DFT results

## a-Al2O3 with Mo(110) top and bottom electrodes, model's 4 Mo atoms bonded to ten Mo and one Al in the electrode in a stack
PBEsol on r2SCAN geometries results
remark: atoms' shifts narrowly missed their lab check; one small model of the interface; the stack has a lower, rebuilt form
mean initial-state Mo 3d binding-energy shift (relative to the mean line inside the electrode): -0.28 eV
lowest initial-state Mo 3d binding-energy shift (relative to the mean line inside the electrode): -0.51 eV
highest initial-state Mo 3d binding-energy shift (relative to the mean line inside the electrode): -0.15 eV